Simulation summary

crystal & space group & method & hole eff. mass (b direction) [m_e] & hole mass parallel to the c-axis [m_e] \\
\hline
Rb2AsO3F & Pnma & r2SCAN & 3.6 & 4.1 \\